DFT results

Within r2SCAN, hexagonal Co-Sn compound Co₂Sn₃ (0001) in P6₃/mmc (12.6 Å thick layer) is found to have a surface energy γ of 0.81 J/m².
Within r²SCAN+SOC, tetragonal Ba-Pt-In compound BaPt₄In₆ in I4̄2m is found to have an electronic DOS in a window of about ±0.4 eV centered on the Fermi energy of 0.337 states/eV per atom.
Within r2SCAN, trigonal La-In-Ga compound La₃In₂Ga (101̄0) in P3̄m1 (18.8 Å thick layer) is found to have a surface energy γ of 0.90 J/m².
Within vdW-DF-C09, a neutral aluminum vacancy (VAl) (site 3 of 4) in trigonal Nb-Mo-Co-Al compound NbMoCoAl₉ in P312 (36-site supercell, all Δμ = 0 relative to the elemental phases) (remark: doubtful: it includes the strain energy of another functional's geometry) is found to have an E_f of 1.58 eV.
The (11-20) surface of Au3AgZn4 in R-3m (4.4 Å film) was studied in optPBE-vdW (remark: doubtful: it includes the strain energy of another functional's geometry), where its surface energy γ equals 0.69 J/m².
Within PBEsol, tetragonal Nb-W-Mo compound NbW₃Mo₂ in P4/mmm is found to have a calculated bandgap energy of 0.00 eV.
Within r2SCAN, a neutral platinum vacancy (VPt) (next to 2 Cu and 10 Pt) in tetragonal Pt-Cu compound Pt₈Cu in I4/mmm (27-atom supercell, Pt-rich conditions) is found to have an E_f of 1.01 eV.
Within vdW-DF-cx, a two-dimensional crystal of monoclinic Sc₂Bi₂Sb₂Te₉ in Cm (1 layer thick) is found to have a calculated Eg (direct) of 1.130 eV.
rhombohedral Ta-Nb-Co compound Ta₃Nb₄Co₆ (101̄1) in R3̄m (8.4 Å thick layer) was studied in r2SCAN, where its electronic DOS in a window of about ±0.2 eV centered on the Fermi energy equals 1.221 states/eV per atom.
Silicon at the phosphorus position (SiP) in tetragonal KMoPO₅Cl in P4/nmm (1 out of 4) was studied in r²SCAN+D3(BJ)-ATM, where its ΔE_sub equals -0.91 eV.
Within r²SCAN+rVV10, sodium at the strontium position (Na_Sr) in monoclinic strontium vanadium oxide (SrV₂O₅) in P2₁/m (1 out of 4) (remark: doubtful) is found to have a total spin moment per cell of 0.010 Bohr magnetons and a largest atomic spin magnetic moment of 0.759 Bohr magnetons.
A neutral As vacancy (next to 3 Cu) in Sr2AgCuAs2 in P-6m2 (24-atom cell) was studied in r2SCAN, where its mean radial shift ⟨Δr⟩ of the defect's first neighbours (negative if inward) equals 0.205 Å and its maximum change in position of a host atom equals 0.205 Å.